First-principles data

Compound & Symmetry & System & Method & Remark & Result & experiment \\
\hline
tetragonal Sc₂HfIn₃ & P4/mmm, tetragonal & (110)-oriented surface, thickness t = 6.7 Å & HSE12s & - & calculated E_g 0.00 eV & - \\
CdClI & P21/m & sheet, 3 layers & HISS & - & calculated E_g 4.07 eV & - \\
orthorhombic Mg₈PdAu₂ & Immm, orthorhombic & Li_Mg defect (next to 2 Au, 8 Mg and 2 Pd), substitution level 1/32 & DFT-r2SCAN & - & unit cell dimension a 4.475 Å; cell length b 7.392 Å; c-axis lattice parameter 12.62 Å; average bond length at the dopant site (12 nearest neighbors) 2.941 Å; atomic volume change ΔΩ/Ω_0 -0.435 % & - \\
Ta2Co & I4/mcm & Ni substituting for Ta, 1 in 16 & r2SCAN+rVV10 & - & density of states within about 0.4 eV of the Fermi energy 0.833 states/eV per atom & - \\
orthorhombic Sn₄Ge₃Si₃ & Imm2, orthorhombic & - & BLYP & doubtful: it includes the strain energy of another functional's geometry & formation energy from the elements 0.16 eV per atom & - \\
monoclinic LaYCo₂ & C2, monoclinic & Zn_Co defect (site 1 of 2), substitution level 1/14 & DFT-PBEsol & doubtful: it relaxed to a cell whose proportions differ from the given one's by over 8% & density of states within about 0.4 eV of the Fermi energy 1.088 states/eV per atom & - \\
monoclinic NaRuBi₂O₆ & P2₁/c, monoclinic & (001)-oriented surface, thickness t = 4.0 Å & DFT-HSE06 & not the ground state & calculated E_g 1.85 eV & - \\
orthorhombic AgAlTeSe & I2₁2₁2₁, orthorhombic & - & DFT-PBEsol & - & hole effective mass (harmonic mean over directions) 0.239 m_0; polycrystalline shear modulus in the Voigt-Reuss-Hill approximation 16.60 GPa; VRH-averaged elastic modulus E 45.21 GPa; highest Γ-point phonon frequency of the simulation cell 364.9 cm-1; energy of mixing ΔE_mix (reference states: AgAlSe₂ and AgAlTe₂, both in space group P4̄m2) 7.837 meV per atom; Voigt-Reuss-Hill Poisson ratio ν_VRH 0.362 & - \\
La2Ni4AlP3 & P-4m2 & - & optB88-vdW & - & density of states within about 0.4 eV of the Fermi energy 0.582 states/eV per atom & - \\
orthorhombic TiNb₂Co₈Al & Fmm2, orthorhombic & - & DFT-PBEsol & - & average distance between Nb and its 12 nearest neighbours 2.560 Å & - \\
rhombohedral MgPtO₃ & R3c, rhombohedral & Cu_Mg defect, substitution level 1/8 & rVV10+U+SOC & doubtful & calculated widest band gap in the vicinity of the Fermi level 1.161 eV & - \\
AlB₂P₂As & - & (100) surface slab, about 9 Å thick, orientation given in the ordered crystal's axes, with nitrogen in place of the outermost arsenic & DFT-r2SCAN & - & workfunction 4.84 eV & - \\
rhombohedral Ge₂MnSe₄ & R3̄m, rhombohedral & Ti_Mn defect, substitution level 1/4 & r2SCAN+rVV10 & - & unit cell dimension a 3.705 Å; c-axis lattice parameter 39.19 Å; average bond length at the dopant site (6 nearest neighbors) 2.563 Å; atomic volume change ΔΩ/Ω_0 1.290 % & - \\
In5AsP3Sb & P1 & - & DFT-r2SCAN & - & hole effective mass (harmonic mean over directions) 0.108 m_0; energy of mixing ΔE_mix (reference states: In₅As₄Sb and In₅P₄Sb, both in space group I4̄) 1.140 meV per atom & - \\
trigonal Cs₂LiAlCl₆ & P3̄m1, trigonal & - & BLYP & doubtful: it includes the strain energy of another functional's geometry & formation energy from the elements -2.02 eV per atom & - \\
AgZn3InS5 & P1 & Sb substituting for S (site 2 of 10), 1 in 20 & DFT-r2SCAN & - & energy of substitution 2.85 eV & - \\
tetragonal Sc₃PdGa₂ & P4/mmm, tetragonal & (101)-oriented surface, thickness t = 12.6 Å & MS0 & - & workfunction 3.39 eV & - \\
tetragonal Ni₄ZnAl₃ & P4/mmm, tetragonal & - & HSE12 & - & calculated E_g 0.00 eV & - \\
monoclinic ScGe₂ (scandium digermanide) & C2/c, monoclinic & Hf_Sc defect, substitution level 1/10 & HISS & - & density of states within about 0.4 eV of the Fermi energy 0.289 states/eV per atom & - \\
NaHgSe & C2/m & neutral Na-on-Hg antisite, 24-atom cell, from the pure elements & PET-OMat-S (machine-learned potential) & - & ΔE_f -0.22 eV & - \\
hexagonal CoCu₂ & P6̄m2, hexagonal & - & DFT-PBEsol & - & bulk modulus 190 GPa & - \\
trigonal SrCaAu₂Sn₂ & P3̄m1, trigonal & Ba_Sr defect, substitution level 1/6 & optB88-vdW & doubtful: it includes the strain energy of another functional's geometry & energy of substitution 0.01 eV & - \\
monoclinic As₂Se₃ (arsenic selenide) & C2/m, monoclinic & Pd_As defect (6-fold site), substitution level 1/12 & DFT-HSE06 & - & calculated widest band gap in the vicinity of the Fermi level 0.625 eV; calculated gap between the highest occupied and lowest unoccupied levels 0.625 eV; total magnetization of the cell 1 μ_B; largest atomic spin magnetic moment 0.385 μ_B & undoped As2Se3 (amorphous): optical gap = 1.8 eV (300 K, optical absorption) \\
Y2CoNiB2N2 & P-4m2 & neutral Y vacancy, 32-atom cell & DFT (LDA) & - & density of states within about 0.4 eV of the Fermi energy 0.240 states/eV per atom & - \\